When orthorhombic-I ZrO2 (space group Pbca) is calculated with rigid-ion Morse (force field), the energy relative to the fluorite phase is -5.64 meV per atom.